{"compound": "GaN(10-10), with one F on each top Ga and one H on each top N, after replacing 6.1 N per nm² by 3 F each", "system": "0.99 nm² cell", "method": "HSE06//r²SCAN+rVV10", "vacuum-level shift ΔE_vac from the unmodified surface, with the slab-interior potential as reference [eV]": 0.35}
{"compound": "partially F-substituted Ge(100)-(2×1):H (one H per dimer atom, 3.1 H nm⁻² exchanged for F)", "system": "surface unit cell of 1.28 nm²", "method": "r²SCAN+rVV10", "remark": "this method missed its lab check on level shifts", "vacuum-level shift ΔE_vac from the unmodified surface, with the slab-interior potential as reference [eV]": 1.19}
{"compound": "F-for-OH exchanged Si(111) (2.6 per nm²) starting from one OH on every top Si", "system": "surface unit cell of 1.15 nm²", "method": "HSE06//r²SCAN+rVV10", "remark": "r2SCAN+rVV10 missed its lab check on level shifts", "vacuum-level shift ΔE_vac from the unmodified surface, with the slab-interior potential as reference [eV]": 0.62}
{"compound": "pristine rutile SnO2(110) after substitution of 2 Br for each of 4.7 O/nm²", "system": "surface unit cell of 1.29 nm²", "method": "rev-vdW-DF2//r²SCAN+rVV10", "remark": "sensitive to the slab's thickness", "vacuum-level shift ΔE_vac from the unmodified surface, with the slab-interior potential as reference [eV]": -1.00}
{"compound": "initially bare rutile TiO2(110), after replacing 1.7 O per nm² by S", "system": "1.15 nm² cell", "method": "r²SCAN+rVV10", "remark": "sensitive to the slab's thickness", "vacuum-level shift ΔE_vac from the unmodified surface, with the slab-interior potential as reference [eV]": 0.20}